Calculated properties

Calculations on Br1 Cd1 I1 (P3m1) with r²SCAN+rVV10 yield a computed band gap of 2.62 eV.

With MACE-MPA-0 (machine-learned potential), we obtain for Al1 Ga2 In1 O6 (Cm) a cell volume per atom of 11.6 Å³/atom.